Relaxed structures from a DFT study of these cases:
- an O dangling bond (backed by one Si) with added CH3 near the interface of SiO2 on Si(001) (model 2)
- an O dangling bond (backed by one Si) near the interface of SiO2 on Si(001) (model 2)

They can include metastable forms and reference structures, such as a clean host or a free molecule. Learned potentials proposed many of the starting structures, and made any amorphous part.

A periodic cell (CH8O84Si167), relaxed in r2SCAN:
260
Lattice="12.1738 0 0 0 12.1738 0 0.0833 -0.0539 29.9199" pbc="T T T"
H 0.009 8.198 0.072
Si 9.107 6.992 0.181
Si 7.01 10.73 0.579
Si 4.16 5.286 0.684
O 7.871 7.901 0.73
Si 0.92 0.394 0.834
O 8.705 5.551 0.815
H 3.54 1.251 1.085
Si 10.105 2.993 1.062
O 3.909 6.834 1.079
Si 11.203 7.763 1.087
O 2.05 11.425 1.15
Si 0.068 4.078 1.173
Si 4.92 1.773 1.262
Si 10.901 11.625 1.278
O 2.998 9.112 1.904
Si 7.326 8.833 1.98
Si 6.139 0.047 2.246
Si 8.768 4.602 2.159
Si 1.145 2.328 2.3
Si 4.75 3.78 2.388
Si 12.088 6.052 2.429
Si 3.558 7.666 2.437
Si 9.926 1.152 2.481
Si 11.007 9.643 2.483
Si 2.517 10.574 2.468
Si 6.773 4.292 3.509
Si 5.597 8.008 3.538
Si 7.937 0.666 3.642
Si 9.045 9.188 3.641
Si 4.35 11.499 3.641
Si 2.965 3.011 3.687
Si 1.807 6.674 3.701
Si 10.291 5.458 3.781
Si 0.644 10.226 3.842
Si 11.652 1.815 3.875
Si 6.146 6.123 4.9
Si 3.683 1.173 4.989
Si 7.322 2.494 4.981
Si 9.655 7.337 5.038
Si 4.943 9.719 5.04
Si 8.503 11 5.027
Si 10.974 3.664 5.146
Si 2.397 4.842 5.057
Si 0.054 12.113 5.136
Si 1.23 8.426 5.171
Si 5.5 1.841 6.349
Si 4.301 5.477 6.31
Si 1.899 0.568 6.427
Si 9.12 3.04 6.424
Si 7.872 6.7 6.405
Si 11.508 7.884 6.434
Si 3.106 9.09 6.415
Si 6.715 10.366 6.415
Si 10.344 11.544 6.413
Si 0.617 4.274 6.484
Si 6.104 0.02 7.742
Si 4.887 3.661 7.722
Si 9.743 1.199 7.765
Si 1.25 2.404 7.775
Si 8.507 4.872 7.77
Si 12.146 6.088 7.823
Si 3.687 7.267 7.751
Si 7.29 8.529 7.769
Si 10.943 9.726 7.783
Si 2.486 10.921 7.78
Si 7.926 0.588 9.117
Si 11.587 1.78 9.124
Si 3.07 3.039 9.118
Si 6.693 4.25 9.131
Si 1.838 6.711 9.126
Si 5.473 7.915 9.134
Si 9.114 9.119 9.13
Si 0.624 10.331 9.119
Si 4.298 11.574 9.122
Si 10.323 5.46 9.161
Si 3.668 1.204 10.495
Si 7.29 2.39 10.473
Si 10.945 3.598 10.472
Si 2.444 4.872 10.464
Si 6.103 6.098 10.481
Si 9.728 7.316 10.497
Si 1.228 8.532 10.51
Si 4.875 9.757 10.492
Si 8.529 10.946 10.494
Si 12.195 12.133 10.514
Si 9.118 2.959 11.822
Si 0.602 4.247 11.795
Si 4.277 5.481 11.821
Si 6.698 10.367 11.846
Si 1.859 0.565 11.878
Si 5.484 1.791 11.872
Si 7.912 6.728 11.859
Si 11.546 7.936 11.859
Si 3.047 9.184 11.867
Si 10.364 11.502 11.876
Si 1.247 2.438 13.146
Si 8.498 4.821 13.099
Si 12.122 6.067 13.136
Si 3.688 7.333 13.143
Si 9.711 1.133 13.218
Si 4.902 3.655 13.182
Si 7.349 8.598 13.225
Si 10.977 9.719 13.328
Si 2.428 10.942 13.35
Si 6.033 12.125 13.267
Si 1.802 6.733 14.381
Si 11.597 1.791 14.46
Si 3.079 3.036 14.506
Si 6.738 4.262 14.536
Si 10.269 5.422 14.47
Si 5.515 7.956 14.517
Si 7.867 0.515 14.604
Si 9.132 9.161 14.71
Si 0.597 10.343 14.768
Si 4.264 11.497 14.751
Si 2.536 4.978 15.698
Si 10.966 3.596 15.786
Si 6.347 6.198 15.822
Si 7.395 2.439 15.862
Si 9.397 7.107 15.874
Si 12.143 0.136 16.024
Si 3.662 1.276 15.962
Si 1.157 8.344 15.971
Si 4.85 9.566 16.119
Si 8.477 10.978 16.164
O 7.863 6.649 16.44
Si 0.602 4.483 16.96
Si 4.215 6.028 17.039
Si 11.484 7.287 17.122
Si 5.557 1.978 17.201
Si 9.347 2.6 17.197
Si 10.091 0.266 17.255
Si 1.79 0.902 17.345
Si 3.202 8.22 17.297
O 12.119 5.856 17.611
Si 6.731 9.954 17.552
O 5.297 3.323 18.08
H 2.159 11.953 18.244
O 6.014 0.842 18.262
Si 1.446 2.985 18.511
O 11.328 8.111 18.508
O 9.136 3.374 18.657
Si 4.251 4.39 18.703
O 2.992 8.534 18.903
O 2.872 3.596 19.045
Si 6.006 11.603 19.033
O 9.853 10.15 19.203
Si 7.268 8.374 19.341
O 8.817 7.81 19.377
Si 10.46 11.637 19.409
O 6.228 7.116 19.503
Si 10.213 8.623 19.536
O 4.512 11.379 19.638
O 0.456 2.877 19.791
O 12.035 11.646 19.85
O 4.866 4.917 20.104
Si 8.896 3.212 20.256
O 7.047 11.695 20.279
O 7.883 1.981 20.502
Si 2.926 8.326 20.51
H 7.085 9.185 20.567
O 9.634 0.07 20.668
Si 5.357 6.351 20.658
O 2.292 -0.012 20.828
O 1.419 7.937 20.946
Si 8.104 0.472 21.037
O 10.303 2.893 20.983
O 8.232 4.501 20.987
O 4.039 7.241 20.997
O 10.924 8.599 20.975
Si 3.64 11.263 20.99
Si 11.887 2.715 21.207
O 3.26 9.72 21.238
Si 0.712 12.056 21.18
Si 12.167 7.871 21.712
O 0.126 1.262 21.779
O 11.757 6.312 21.763
O 6.289 5.991 21.944
O 4.535 11.736 22.243
O 0.165 3.8 22.299
Si 7.309 4.772 22.307
O 0.573 10.914 22.288
H 7.92 0.362 22.487
O 6.545 3.389 22.711
Si 12.018 5.24 22.93
O 12.204 8.573 23.183
O 8.186 5.185 23.612
Si 12.135 10.151 23.557
O 1.138 5.752 23.74
Si 4.535 0.023 23.785
O 4.89 1.596 23.781
O 10.635 10.717 23.811
O 10.766 5.256 23.931
Si 6.056 2.663 24.076
O 3.068 11.883 24.403
Si 9.402 4.8 24.622
O 5.647 11.449 24.675
O 7.27 1.89 24.838
O 9.508 3.194 24.843
O 8.132 10.621 24.791
O 0.891 10.427 24.856
O 5.442 3.814 25.016
O 5.411 6.416 24.992
O 6.182 8.917 24.96
Si 9.652 11.083 25.048
O 9.583 0.53 25.246
O 3.106 5.114 25.248
Si 1.529 5.421 25.259
Si 6.648 10.406 25.374
Si 8.76 1.914 25.489
Si 2.276 10.98 25.484
Si 4.666 5.1 25.57
O 0.661 4.098 25.703
Si 5.939 7.64 25.904
O 2.513 2.337 26.015
O 9.236 5.58 26.037
O 3.231 9.763 25.959
O 1.21 6.723 26.168
O 10.234 10.17 26.253
H 3.889 0.862 26.448
H 4.459 2.516 26.589
Si 1.158 2.895 26.679
O 7.324 7.29 26.663
C 3.62 1.864 26.76
O 1.932 11.819 26.817
O 0.172 1.601 26.953
O 4.803 7.962 27.014
O 6.616 10.53 27.007
O 8.652 2.167 27.083
O 4.822 5.115 27.177
Si 8.311 6.149 27.241
Si 3.667 9.051 27.355
O 11.95 8.489 27.537
Si 1.046 7.445 27.608
Si 11.04 9.843 27.606
Si 0.727 0.246 27.703
H 3.405 1.834 27.831
O 7.418 4.926 27.803
O 11.901 11.179 27.924
O 2.363 8.328 27.989
O 1.416 3.614 28.097
O 5.782 2.959 28.21
Si 5.91 4.558 28.221
O 5.607 0.327 28.343
O 4.357 10.138 28.361
Si 5.819 10.88 28.403
O 9.321 0.091 28.488
O 9.176 6.766 28.471
Si 8.918 1.657 28.579
O 0.921 6.21 28.676
O 9.927 9.728 28.802
O 1.215 0.721 29.176
Si 6.007 1.68 29.161
Si 1.392 4.738 29.248
O 9.971 2.602 29.364
O 7.594 1.693 29.509
Si 9.367 11.063 29.616
O 5.567 5.195 29.659
O 2.936 4.768 29.771

A periodic cell (CH8O84Si167), relaxed in r2SCAN:
260
Lattice="12.1738 0 0 0 12.1738 0 0.0833 -0.0539 29.9199" pbc="T T T"
H 0.019 8.199 0.069
Si 9.118 6.993 0.179
Si 7.02 10.731 0.578
Si 4.171 5.288 0.682
O 7.883 7.902 0.728
Si 0.931 0.396 0.832
O 8.716 5.552 0.813
H 3.551 1.253 1.079
Si 10.116 2.994 1.06
O 3.921 6.836 1.076
Si 11.214 7.764 1.085
O 2.06 11.426 1.148
Si 0.079 4.079 1.171
Si 4.931 1.775 1.26
Si 10.911 11.627 1.276
O 3.009 9.113 1.902
Si 7.337 8.835 1.978
Si 6.15 0.049 2.243
Si 8.779 4.603 2.157
Si 1.156 2.33 2.298
Si 4.76 3.782 2.386
Si 12.099 6.054 2.427
Si 3.569 7.668 2.434
Si 9.937 1.154 2.479
Si 11.018 9.645 2.481
Si 2.528 10.575 2.466
Si 6.783 4.293 3.506
Si 5.608 8.01 3.535
Si 7.948 0.668 3.64
Si 9.056 9.189 3.639
Si 4.361 11.501 3.639
Si 2.975 3.013 3.685
Si 1.818 6.676 3.699
Si 10.302 5.46 3.778
Si 0.654 10.228 3.839
Si 11.663 1.817 3.873
Si 6.156 6.125 4.898
Si 3.694 1.175 4.987
Si 7.333 2.496 4.979
Si 9.666 7.338 5.036
Si 4.953 9.721 5.037
Si 8.514 11.002 5.025
Si 10.985 3.665 5.143
Si 2.408 4.844 5.054
Si 0.065 12.114 5.134
Si 1.241 8.428 5.169
Si 5.511 1.843 6.347
Si 4.312 5.479 6.308
Si 1.909 0.57 6.425
Si 9.131 3.042 6.421
Si 7.882 6.702 6.403
Si 11.519 7.885 6.432
Si 3.117 9.092 6.413
Si 6.726 10.368 6.413
Si 10.354 11.546 6.411
Si 0.628 4.276 6.482
Si 6.115 0.022 7.74
Si 4.898 3.662 7.72
Si 3.698 7.269 7.749
Si 9.754 1.201 7.763
Si 1.26 2.405 7.773
Si 8.518 4.874 7.768
Si 12.157 6.09 7.821
Si 7.301 8.531 7.767
Si 10.953 9.728 7.781
Si 2.497 10.922 7.778
Si 7.937 0.59 9.115
Si 11.598 1.782 9.122
Si 3.08 3.041 9.116
Si 6.704 4.251 9.129
Si 1.849 6.712 9.124
Si 5.484 7.917 9.132
Si 9.125 9.121 9.128
Si 0.634 10.333 9.117
Si 4.309 11.576 9.12
Si 10.334 5.462 9.159
Si 3.679 1.206 10.493
Si 7.301 2.392 10.471
Si 10.956 3.6 10.47
Si 2.455 4.873 10.462
Si 6.114 6.1 10.479
Si 9.739 7.317 10.495
Si 1.239 8.534 10.508
Si 4.886 9.758 10.49
Si 8.54 10.948 10.492
Si 0.032 12.135 10.512
Si 9.129 2.961 11.819
Si 0.613 4.249 11.793
Si 4.287 5.483 11.819
Si 6.709 10.369 11.844
Si 1.87 0.567 11.876
Si 5.495 1.793 11.87
Si 7.923 6.73 11.857
Si 11.557 7.938 11.857
Si 3.058 9.186 11.865
Si 10.375 11.504 11.874
Si 1.258 2.439 13.144
Si 8.509 4.823 13.097
Si 12.133 6.069 13.134
Si 3.699 7.335 13.141
Si 9.722 1.135 13.216
Si 4.913 3.657 13.18
Si 7.36 8.6 13.223
Si 10.988 9.72 13.326
Si 2.439 10.944 13.348
Si 6.044 12.127 13.265
Si 1.813 6.735 14.379
Si 11.608 1.793 14.457
Si 3.09 3.037 14.504
Si 6.749 4.264 14.534
Si 10.28 5.424 14.468
Si 5.526 7.958 14.515
Si 7.878 0.517 14.602
Si 9.143 9.163 14.708
Si 4.275 11.498 14.748
Si 0.608 10.345 14.766
Si 2.547 4.979 15.697
Si 10.977 3.598 15.784
Si 6.358 6.2 15.82
Si 7.406 2.441 15.86
Si 9.408 7.109 15.871
Si 12.154 0.138 16.022
Si 3.672 1.278 15.96
Si 1.168 8.346 15.969
Si 4.861 9.568 16.117
Si 8.488 10.98 16.162
O 7.874 6.65 16.438
Si 0.613 4.485 16.958
Si 4.226 6.03 17.037
Si 11.494 7.289 17.12
Si 5.568 1.98 17.199
Si 9.358 2.602 17.195
Si 10.102 0.268 17.253
Si 1.802 0.904 17.343
Si 3.214 8.222 17.295
Si 6.742 9.956 17.55
O 12.13 5.858 17.609
O 5.308 3.324 18.078
H 2.17 11.955 18.242
O 6.025 0.843 18.259
Si 1.457 2.987 18.509
O 11.338 8.113 18.506
O 9.147 3.377 18.654
Si 4.262 4.392 18.702
O 3.004 8.536 18.901
O 2.883 3.598 19.043
Si 6.017 11.605 19.032
O 9.863 10.152 19.201
Si 7.278 8.376 19.34
O 8.828 7.811 19.376
Si 10.471 11.639 19.407
O 6.239 7.118 19.501
Si 10.224 8.625 19.534
O 4.523 11.381 19.636
O 0.467 2.877 19.79
O 12.046 11.647 19.848
O 4.877 4.919 20.102
Si 8.907 3.213 20.253
O 7.057 11.697 20.277
O 7.894 1.983 20.499
Si 2.937 8.328 20.508
H 7.095 9.187 20.565
O 9.644 0.073 20.666
Si 5.368 6.353 20.656
O 2.303 -0.01 20.826
O 1.43 7.939 20.944
Si 8.115 0.474 21.035
O 10.314 2.894 20.981
O 8.243 4.503 20.986
O 4.05 7.243 20.996
O 10.935 8.6 20.973
Si 3.651 11.265 20.988
Si 11.897 2.716 21.206
O 3.271 9.722 21.236
Si 0.722 12.058 21.179
Si 12.179 7.872 21.71
O 0.136 1.263 21.778
O 11.769 6.314 21.76
O 6.3 5.993 21.942
O 4.546 11.739 22.241
O 0.175 3.801 22.298
Si 7.319 4.774 22.306
O 0.585 10.915 22.286
H 7.93 0.365 22.485
O 6.556 3.391 22.709
Si 12.029 5.242 22.928
O 12.216 8.574 23.181
O 8.197 5.186 23.611
Si 12.147 10.152 23.555
O 1.149 5.752 23.738
Si 4.546 0.025 23.784
O 4.901 1.597 23.78
O 10.646 10.718 23.809
O 10.777 5.259 23.929
Si 6.068 2.664 24.075
O 3.079 11.884 24.402
Si 9.413 4.801 24.619
O 5.659 11.451 24.673
O 7.282 1.891 24.836
O 9.52 3.195 24.841
O 8.143 10.622 24.79
O 0.902 10.428 24.855
O 5.454 3.815 25.015
O 5.422 6.417 24.99
O 6.193 8.918 24.957
Si 9.663 11.084 25.046
O 9.595 0.531 25.243
O 3.116 5.114 25.247
Si 1.54 5.422 25.257
Si 6.659 10.407 25.372
Si 8.772 1.916 25.487
Si 2.287 10.981 25.483
Si 4.677 5.101 25.569
O 0.671 4.099 25.701
Si 5.95 7.642 25.902
O 2.523 2.335 26.014
O 9.247 5.581 26.035
O 3.242 9.764 25.957
O 1.22 6.724 26.166
O 10.245 10.172 26.251
H 3.9 0.864 26.449
H 4.468 2.518 26.589
Si 1.168 2.896 26.678
O 7.335 7.291 26.661
C 3.63 1.865 26.761
O 1.942 11.82 26.816
O 0.181 1.603 26.952
O 4.814 7.963 27.012
O 6.627 10.531 27.005
O 8.665 2.169 27.08
O 4.833 5.117 27.176
Si 8.322 6.15 27.238
Si 3.678 9.052 27.354
O 11.961 8.49 27.535
Si 1.057 7.447 27.606
Si 11.051 9.844 27.604
Si 0.737 0.248 27.701
H 3.415 1.835 27.832
O 7.429 4.927 27.801
O 11.911 11.181 27.923
O 2.374 8.329 27.987
O 1.427 3.615 28.095
O 5.794 2.96 28.207
Si 5.922 4.559 28.218
O 5.619 0.328 28.341
O 4.368 10.139 28.359
Si 5.83 10.881 28.402
O 9.332 0.092 28.485
O 9.187 6.767 28.469
Si 8.93 1.659 28.577
O 0.93 6.211 28.673
O 9.938 9.729 28.799
O 1.226 0.723 29.174
Si 6.02 1.682 29.159
Si 1.403 4.74 29.245
O 9.983 2.603 29.362
O 7.607 1.695 29.507
Si 9.378 11.064 29.614
O 5.578 5.195 29.657
O 2.947 4.771 29.769

A periodic cell (CH8O84Si167), relaxed in r2SCAN:
260
Lattice="12.1738 0 0 0 12.1738 0 0.0833 -0.0539 29.9199" pbc="T T T"
H 0.009 8.206 0.065
Si 9.103 6.996 0.159
Si 7.003 10.726 0.565
Si 4.152 5.264 0.657
O 7.866 7.895 0.718
Si 0.908 0.392 0.824
O 8.713 5.549 0.787
H 3.534 1.246 1.048
O 3.895 6.813 1.049
Si 10.102 2.992 1.051
Si 11.198 7.764 1.071
O 2.039 11.42 1.127
Si 4.914 1.768 1.226
Si 0.067 4.076 1.168
Si 10.891 11.622 1.269
O 2.992 9.103 1.875
Si 7.32 8.831 1.966
Si 8.763 4.605 2.136
Si 6.13 0.048 2.223
Si 1.139 2.322 2.292
Si 4.738 3.767 2.368
Si 12.08 6.053 2.417
Si 3.551 7.655 2.405
Si 2.51 10.565 2.442
Si 9.918 1.152 2.469
Si 10.998 9.641 2.471
Si 6.763 4.29 3.484
Si 5.587 8.003 3.514
Si 7.927 0.665 3.624
Si 9.037 9.185 3.628
Si 4.341 11.495 3.618
Si 2.959 3.003 3.674
Si 1.803 6.672 3.682
Si 10.282 5.458 3.764
Si 0.64 10.222 3.823
Si 11.644 1.812 3.864
Si 6.138 6.119 4.879
Si 3.676 1.166 4.973
Si 7.314 2.494 4.962
Si 2.391 4.839 5.039
Si 9.648 7.335 5.024
Si 4.935 9.715 5.017
Si 8.495 11 5.01
Si 10.966 3.663 5.13
Si 0.05 12.108 5.12
Si 1.226 8.423 5.154
Si 5.494 1.839 6.331
Si 4.295 5.475 6.293
Si 1.892 0.565 6.412
Si 9.112 3.039 6.407
Si 7.863 6.697 6.388
Si 11.503 7.882 6.418
Si 3.101 9.089 6.398
Si 6.707 10.363 6.396
Si 10.337 11.542 6.396
Si 0.611 4.273 6.467
Si 6.098 0.018 7.725
Si 9.737 1.198 7.748
Si 4.881 3.658 7.706
Si 3.682 7.265 7.735
Si 1.244 2.402 7.758
Si 8.5 4.871 7.754
Si 12.142 6.087 7.807
Si 7.283 8.527 7.752
Si 10.937 9.724 7.767
Si 2.48 10.918 7.765
Si 7.921 0.586 9.1
Si 11.581 1.779 9.108
Si 3.064 3.038 9.102
Si 6.687 4.248 9.115
Si 10.317 5.459 9.145
Si 1.833 6.71 9.11
Si 5.468 7.914 9.118
Si 9.108 9.117 9.113
Si 0.618 10.329 9.104
Si 4.292 11.574 9.107
Si 2.439 4.871 10.448
Si 3.663 1.203 10.48
Si 7.286 2.388 10.457
Si 10.94 3.598 10.456
Si 6.098 6.097 10.466
Si 9.723 7.314 10.48
Si 1.223 8.531 10.495
Si 4.87 9.756 10.476
Si 8.525 10.945 10.478
Si 12.19 12.132 10.498
Si 9.113 2.958 11.806
Si 0.597 4.247 11.78
Si 4.272 5.48 11.806
Si 7.908 6.727 11.843
Si 11.541 7.935 11.844
Si 6.694 10.366 11.831
Si 1.854 0.565 11.863
Si 5.479 1.79 11.856
Si 3.042 9.184 11.852
Si 10.359 11.502 11.861
Si 1.242 2.437 13.132
Si 8.495 4.821 13.085
Si 12.117 6.066 13.121
Si 3.684 7.333 13.129
Si 9.707 1.133 13.203
Si 4.898 3.655 13.167
Si 7.346 8.597 13.209
Si 10.973 9.718 13.313
Si 2.425 10.941 13.335
Si 6.03 12.125 13.252
Si 11.592 1.792 14.446
Si 1.798 6.733 14.367
Si 3.076 3.035 14.491
Si 6.735 4.263 14.521
Si 10.265 5.421 14.457
Si 5.512 7.956 14.501
Si 7.864 0.515 14.59
Si 9.128 9.161 14.696
Si 4.261 11.497 14.735
Si 0.593 10.343 14.754
Si 2.533 4.978 15.684
Si 7.393 2.44 15.847
Si 10.961 3.596 15.775
Si 6.344 6.198 15.807
Si 3.66 1.276 15.948
Si 9.394 7.107 15.861
Si 12.141 0.137 16.01
Si 1.153 8.345 15.958
Si 4.849 9.567 16.103
Si 8.475 10.979 16.15
O 7.86 6.649 16.427
Si 0.6 4.483 16.946
Si 4.212 6.028 17.024
Si 11.48 7.288 17.113
Si 10.089 0.265 17.242
Si 5.556 1.979 17.187
Si 9.342 2.598 17.188
Si 1.789 0.903 17.331
Si 3.202 8.221 17.279
Si 6.729 9.956 17.538
O 12.116 5.856 17.597
O 5.293 3.324 18.067
O 6.021 0.846 18.247
H 2.158 11.953 18.23
Si 1.445 2.987 18.497
O 11.325 8.108 18.501
O 9.127 3.368 18.649
Si 4.25 4.392 18.691
O 2.996 8.539 18.884
O 2.87 3.599 19.034
Si 6.009 11.607 19.02
O 9.857 10.15 19.198
Si 7.266 8.377 19.329
O 8.816 7.814 19.373
Si 10.463 11.639 19.397
O 6.228 7.118 19.484
Si 10.215 8.623 19.532
O 4.516 11.392 19.628
O 0.452 2.878 19.775
O 12.039 11.649 19.837
O 4.868 4.919 20.091
Si 8.892 3.213 20.25
O 7.053 11.696 20.263
O 7.88 1.983 20.509
Si 2.929 8.331 20.491
Si 5.358 6.355 20.642
H 7.075 9.187 20.554
O 9.638 0.078 20.654
O 2.295 -0.006 20.817
O 1.421 7.95 20.927
Si 8.107 0.47 21.029
O 10.302 2.9 20.973
O 8.23 4.504 20.981
O 4.039 7.244 20.979
O 10.926 8.596 20.971
Si 3.642 11.268 20.979
Si 11.886 2.718 21.193
O 3.264 9.724 21.219
Si 0.714 12.061 21.167
Si 12.178 7.88 21.705
O 0.125 1.266 21.766
O 11.783 6.318 21.758
O 6.291 6.004 21.928
O 4.532 11.727 22.239
O 0.169 3.801 22.284
Si 7.306 4.784 22.3
O 0.576 10.921 22.277
H 7.924 0.348 22.478
O 6.533 3.411 22.712
Si 12.03 5.24 22.921
O 12.223 8.582 23.176
O 8.185 5.194 23.606
Si 12.145 10.162 23.551
O 1.152 5.727 23.745
Si 4.544 0.02 23.779
O 4.905 1.59 23.757
O 10.637 10.712 23.801
O 10.766 5.265 23.907
Si 6.05 2.672 24.072
O 3.082 11.91 24.416
Si 9.408 4.801 24.605
O 5.657 11.44 24.664
O 7.27 1.907 24.832
O 9.516 3.194 24.82
O 0.896 10.458 24.849
O 8.133 10.598 24.782
O 6.175 8.897 24.94
O 5.404 3.796 25.022
O 5.337 6.413 24.957
Si 9.649 11.077 25.034
O 9.57 0.525 25.22
O 3.061 5.054 25.34
Si 1.492 5.401 25.278
Si 6.646 10.384 25.36
Si 8.764 1.917 25.471
Si 2.277 11.014 25.49
Si 4.641 5.088 25.578
O 0.569 4.106 25.704
Si 5.906 7.619 25.877
O 2.385 2.28 26.006
O 9.245 5.575 26.026
O 3.22 9.786 25.963
H 4.303 1.61 26.248
O 1.178 6.718 26.165
O 10.234 10.175 26.245
O 7.286 7.234 26.629
Si 1.049 2.889 26.672
C 3.52 2.086 26.83
O 1.924 11.853 26.82
O 0.078 1.587 26.964
O 4.782 7.963 26.992
O 6.611 10.502 26.994
O 8.669 2.169 27.064
H 3.866 3.042 27.187
O 4.879 5.153 27.174
Si 8.311 6.137 27.225
Si 3.653 9.053 27.347
O 11.93 8.478 27.534
Si 1.031 7.443 27.605
Si 11.028 9.835 27.601
Si 0.697 0.248 27.7
H 3.306 1.453 27.692
O 7.458 4.898 27.82
O 11.905 11.158 27.929
O 2.348 8.329 27.975
O 1.351 3.613 28.079
O 5.79 2.941 28.153
Si 5.942 4.54 28.211
O 5.606 0.312 28.313
O 9.164 6.788 28.447
O 4.353 10.125 28.362
Si 5.816 10.865 28.388
O 9.322 0.089 28.474
Si 8.921 1.656 28.562
O 0.914 6.21 28.676
O 9.911 9.724 28.792
Si 6.005 1.67 29.121
O 1.189 0.734 29.168
Si 1.38 4.732 29.235
O 9.97 2.6 29.354
O 7.59 1.69 29.482
Si 9.358 11.063 29.606
O 2.94 4.747 29.718
O 5.578 5.151 29.656
